DFT results

DD-PBE0 run on interstitial H in amorphous In-Ga-Zn oxide (In:Ga:Zn = 4:2:3), 168-atom sample no. 3, Fermi level at the conduction band minimum, against ½H2 (remark: a learned potential made the glass; the activation energy is too high, to judge by measurements; corrected for the glass's own relaxation) finished: lowest formation energy plus long-range migration barrier (charge +1) = 0.47 eV
HSE06 on r2SCAN geometries run on amorphous InGaZnO4 of low density (5.24 g/cm³), In atom (bonded to 5 O; 3.71 Å from the defect) at an O vacancy holding one H (charge +1; as H on metal; the missing O was bonded to 1 Ga and 2 Zn; nearest metals Ga at 1.9 Å, Zn at 2.1 Å, Zn at 2.2 Å, Zn at 3.0 Å and Ga at 3.0 Å) (remark: such values missed their lab check, which had only other elements; a learned potential made the glass; includes a lasting rearrangement of the glass) finished: quadrupole coupling C_Q of ¹¹⁵In = 149 MHz
transition-state theory with Eckart tunneling on PBE0-D3(BJ)//ωB97X-D3(BJ) run on vapor-phase conversion of HfCl4 and Si2H6 into HfHCl3 and SiH3SiH2Cl by exchange of ligands (remark: not checked against measurements) finished: log10 of the rate constant in cm³ molecule⁻¹ s⁻¹ (100 °C, high-pressure limit) = -29.2, log10 of the rate constant in cm³ molecule⁻¹ s⁻¹ (200 °C, high-pressure limit) = -26.1, log10 of the rate constant in cm³ molecule⁻¹ s⁻¹ (300 °C, high-pressure limit) = -24.0, log10 of the rate constant in cm³ molecule⁻¹ s⁻¹ (400 °C, high-pressure limit) = -22.5
r2SCAN run on 4H-SiC (P63mc), Se on C's site, on the hexagonal site of C, net spin 0 μB at charge +2 and 1 μB at charge +1 finished: mass-weighted displacement ΔQ between the charge states (+2/+1) = 1.42 amu^½ Å, largest displacement of an atom between the charge states (+2/+1) = 0.20 Å
transition-state theory on optB88-vdW//r2SCAN+rVV10 (no better than guessing on published processes) run on pair of bare Co(0001) and, as its reference, amorphous SiO2 with 4.1 OH/nm², initial uptake of tricarbonyl(trimethylenemethane)ruthenium with no inhibitor, precursor pressure of 10 Pa (remark: r2SCAN+rVV10 missed its lab check on sticking probabilities; first steps on ideal surfaces, not a film's selectivity; one patch of a glass that a learned potential made; the reference surface relaxed to a lower form; the slab has a lower form; this approach missed its lab check on selectivity; uptake on Co(0001) may be too high) finished: log10 of the uptake rate on Co(0001) over that on SiO2 (150 °C) = 4.6
scalar-relativistic LDA run on pair of neutral Ga and Bi atoms in vacuum, lowest-energy state found, with respect to the isolated atoms (remark: not checked against measurements; lacks spin-orbit coupling, which matters here) finished: interaction energy (1.1 Å apart) = 130.9 eV, interaction energy (1.2 Å apart) = 81.96 eV, interaction energy (1.3 Å apart) = 51.67 eV, interaction energy (1.4 Å apart) = 32.52 eV, interaction energy (1.5 Å apart) = 20.20 eV, interaction energy (1.6 Å apart) = 12.17 eV
HSE06 run on Si2N2O (Cmc21), vacancy of O next to a vacancy of O, in its lowest form at each charge (remark: not checked against measurements) finished: lowest principal value of the elastic dipole (positive if it expands the crystal) (charge +2, Fermi level at the valence band top) = -22.5 eV, middle principal value of the elastic dipole (positive if it expands the crystal) (charge +2, Fermi level at the valence band top) = -1.8 eV, highest principal value of the elastic dipole (positive if it expands the crystal) (charge +2, Fermi level at the valence band top) = 2.3 eV
r2SCAN ΔSCF on HSE06 geometries run on SiO2/4H-SiC stack with (0001) and (000-1) interfaces, O atom (bonded to 2 Si at 1.62 to 1.63 Å with an angle of 147°; 3.2 Å from the defect's centre; 3.8 Å into the amorphous SiO2 from the interface at the Si face (0001) of 4H-SiC) at a Si dangling bond (backed by three O) (charge 0; spin moment 1 μB; 4.6 Å into the amorphous SiO2 from the interface at the Si face (0001) of 4H-SiC) in a stack (remark: atoms' shifts narrowly missed their lab check; one small model of the interface; the mean of any spin-split line) finished: core-level O 1s binding-energy shift (relative to the same atom without the defect) = -0.01 eV